Calculated properties

formula & symmetry & system & functional & remark & result \\
\hline
cubic double perovskite strontium chromium rhenium oxide & - & (110) facet, top layer a half layer of O, then Sr2CrReO2 & DFT (r2SCAN) & - & out-of-plane displacement of outer oxygen atoms (positive away from the slab centre) -0.16 Å \\
BaCaSn3 & Cmce & (001) facet, top layer a half layer of Ba, then BaSn & DFT (r2SCAN) & - & out-of-plane displacement of outer barium atoms (positive away from the slab centre) -0.50 Å \\
stoiberite (Cu5V2O10) & - & (10-2) facet, top layer Cu, then O & DFT (r2SCAN) & - & out-of-plane displacement of outer copper atoms (positive away from the slab centre) -0.54 Å \\
Mo3S3I & R-3 & (10-11) facet, top layer S, then I & DFT (r2SCAN) & - & out-of-plane displacement of outer sulfur atoms (positive away from the slab centre) 0.07 Å \\
Ir4Si5 & P21/m & (110) surface, ending in Si over Si and 3 Si & DFT (r2SCAN) & - & out-of-plane displacement of outer silicon atoms (positive away from the slab centre) -0.28 Å \\
LaIr2B2 & Fddd & (001) surface, ending in Ir over LaB2 & DFT (r2SCAN) & - & out-of-plane displacement of outer iridium atoms (positive away from the slab centre) -0.26 Å \\
ordered Mg0.75Hg0.25Se & Pmn21 & (110) facet, top layer MgSe, then MgSe and MgSe & r2SCAN+rVV10 & - & out-of-plane displacement of outer magnesium atoms (positive away from the slab centre) -0.52 Å; out-of-plane displacement of outer selenium atoms (positive away from the slab centre) 0.16 Å \\
ScIr2Ga & P4/mmm & (111) facet, top layer ScIr2Ga, then ScIr2Ga & DFT (r2SCAN) & - & out-of-plane displacement of outer scandium atoms (positive away from the slab centre) 0.14 Å; out-of-plane displacement of outer gallium atoms (positive away from the slab centre) 0.02 Å; out-of-plane displacement of outer iridium atoms (positive away from the slab centre) -0.13 Å \\
ordered Zr0.5Ti0.5N & R-3m & (10-11) facet, top layer a half layer of Zr, then N & DFT (r2SCAN) & - & out-of-plane displacement of outer zirconium atoms (positive away from the slab centre) -0.08 Å \\
Bi2SeS2 & Immm & (010) surface, ending in Bi2SeS2 over Bi2SeS2 & r2SCAN+rVV10 & - & out-of-plane displacement of outer bismuth atoms (positive away from the slab centre) -0.17 Å; out-of-plane displacement of outer selenium atoms (positive away from the slab centre) -0.26 Å; out-of-plane displacement of outer sulfur atoms (positive away from the slab centre) -0.01 Å \\
RbPrTe4 & P4/nbm & (001) facet, top layer a half layer of Rb, then 2 Te & r2SCAN+rVV10 & The ionisation energy lies outside the usual range, so it may be wrong & out-of-plane displacement of outer rubidium atoms (positive away from the slab centre) -0.29 Å \\
UPb & I41/amd & (101) surface, ending in U over Pb & DFT (r2SCAN) & - & out-of-plane displacement of outer uranium atoms (positive away from the slab centre) -0.65 Å \\